Simulation summary

Within TM, a neutral Ge vacancy defect (Vac_Ge) in GeNi3Si2 in P21/m (24-atom cell) is found to have a density of states within about 0.4 eV of the Fermi level of 0.281 states/eV per atom.

Within r²SCAN, the (001) surface of Al12Si in Im-3 (3.8 Å film) is found to have a work function of 4.0 eV.

MnRh6Ta in P4/mmm was studied in PBEsol+SOC, where its density of states within about 0.4 eV of the Fermi level equals 0.992 states/eV per atom, its largest spin moment on one atom equals 3.252 μB and its largest orbital moment on one atom, in size equals 0.043 μB.

Within r²SCAN+SOC, CaN2Ta(10-10) surface in R-3m (5.4 Å film) is found to have a work function of 3.7 eV.

Within GGA-PBEsol, Co3Fe2Mn(010) surface in Cmmm (4.0 Å film) is found to have a density of states within about 0.2 eV of the Fermi level of 1.004 states/eV per atom, a spin polarisation near the Fermi level of -34.07 % and a largest spin moment on one atom of 3.111 μB.

Within HSE06, GaPd2Y3 in P4/mmm is found to have a theoretical band gap of 0.0 eV.

Within HSE03, Mn2Ni9Pt in Cmmm is found to have a density of states within about 0.4 eV of the Fermi level of 0.329 states/eV per atom, a spin polarisation near the Fermi level of -36.81 % and a largest spin moment on one atom of 3.953 μB.

Within GGA-PBEsol, Al incorporated on the Sn sublattice (Al_Sn) in Ag2CuS4Sn in I-4 (1 in 4) is found to have a density of states within about 0.4 eV of the Fermi level of 0.551 states/eV per atom.

Within r²SCAN-L, O2Rb in C2/c is found to have a density of states within about 0.2 eV of the Fermi level of 1.763 states/eV per atom.

Ta incorporated on the Zr sublattice (Ta_Zr) in Ni2Si2Zr in I4/mmm (1 in 5) was studied in PET-OMAD-S (machine-learned potential), where its substitution energy equals 1.6 eV.

A neutral S vacancy defect (Vac_S) in C2MnN2S2 in P-1 (28-atom cell) was studied in LDA, where its net spin moment of the cell equals 0.000 μB and its largest spin moment on one atom equals 4.407 μB.

ordered In0.2Ga0.2Al0.6As(010) surface in Cm (4.1 Å film) was studied in HSE06, where its mean distance to the nearest neighbour equals 2.415 Å, its distance between the film's outermost nuclei equals 2.674 Å and its shortest distance between two atoms equals 2.390 Å.

I incorporated on the Te sublattice (I_Te) in CuSc6Te2 in P-62m (1 in 6) was studied in LDA, where its density of states within about 0.4 eV of the Fermi level equals 1.136 states/eV per atom.

calcite-type BO3Yb was studied in HSE06 (remark: 4f levels left out), where its theoretical widest gap near the Fermi level equals 7.230 eV and its theoretical gap between filled and empty levels equals 7.230 eV.

Al2Te6Zn3 in R3 was studied in PET-OMat-S (machine-learned potential), where its shear modulus (Hill average) equals 18.30 GPa, its Young's modulus (Hill average) equals 45.46 GPa, its elastic constant C11 equals 52.14 GPa, its elastic constant C12 equals 18.51 GPa, its elastic constant C13 equals 12.93 GPa and its elastic constant C33 equals 72.78 GPa.

Pd incorporated on the Mg sublattice (Pd_Mg) in antifluorite CMg2 (6.25% Pd) was studied in r²SCAN (remark: doubtful: the moment doesn't fit the electron count, so bands are partly filled on this k-mesh), where its net spin moment of the cell equals 1.476 μB and its largest spin moment on one atom equals 0.349 μB.

Within MGGAC, Ge2O6SnZn(010) surface in C2/c (10.2 Å film) is found to have a theoretical smallest direct gap of 2.575 eV.

Within MACE-MPA-0+D3(BJ) (machine-learned potential), CaCsH4Rb in Cmcm is found to have a shear modulus (Hill average) of 13.45 GPa, a Young's modulus (Hill average) of 34.03 GPa, a highest zone-centre vibration of the computed cell of 1300 cm⁻¹, an energy of mixing from Cs2CaH4 and Rb2CaH4 in the I4/mmm structure of 3.161 meV/atom, a Poisson's ratio (Hill average) of 0.265 and a longitudinal speed of sound in a polycrystal of 3.796 km/s.

Within rMGGAC, ordered MgTe0.5S2.5 in C2/c is found to have a theoretical band gap of 0.0 eV.

ordered NbMoS3.5Se0.5 in Pm was studied in MS1, where its density of states within about 0.4 eV of the Fermi level equals 0.483 states/eV per atom.

Mg5Y in R32 was studied in r²SCAN, where its density of states within about 0.2 eV of the Fermi level equals 0.585 states/eV per atom.

A neutral P vacancy defect (Vac_P) (site 6 of 8) in ordered In0.25Ga0.625Al0.125P in P3m1 (48-atom cell) was studied in r²SCAN+D4, where its largest spin moment on one atom equals 0.098 μB.

Within GGA-PBEsol, Ag2Au3Mg2Pd5 in C2/m is found to have an energy of formation of -0.4 eV per atom.

ordered InGa0.5Al0.5Se3(001) surface in C2/c (7.9 Å film) was studied in HISS, where its theoretical band gap equals 2.5 eV.

A nanosheet of GeInSbTe4 in R3m (2 layers) was studied in HSEsol, where its theoretical smallest direct gap equals 0.685 eV.

Within SG4, AsGa2N in Cm is found to have a density of states within about 0.4 eV of the Fermi level of 0.094 states/eV per atom.

Within r²SCAN+rVV10, Ru incorporated on the Ni sublattice (Ru_Ni) (next to 3 Ge, 3 Ni, 1 Pt and 3 Si) in Ge3Ni5Pt3Si5 in Cm (1 in 10) is found to have a density of states within about 0.4 eV of the Fermi level of 0.285 states/eV per atom.

Ca incorporated on the Mg sublattice (Ca_Mg) (next to 2 Ag, 6 Au and 6 Mg) in Ag2Au2Mg3 in C2/m (1 in 12) was studied in LDA (remark: doubtful: it includes the strain energy of another functional's geometry), where its substitution energy equals 0.2 eV.

AsClSr2(11-20) surface in R-3m (8.9 Å film) was studied in r²SCAN+SOC (remark: doubtful: it includes the strain energy of another functional's geometry), where its surface energy equals 0.7 J/m².

Fe5Si4W in P4/mmm was studied in GGA-PBEsol, where its volume equals 11 Å³ per atom.

Within rev-vdW-DF2, Ag2AlY3(10-10) surface in P-3m1 (8.7 Å film) is found to have a work function of 3.3 eV.

AlBa3N3(0001) surface in P63/m (11.1 Å film) was studied in HISS, where its theoretical band gap equals 1.7 eV.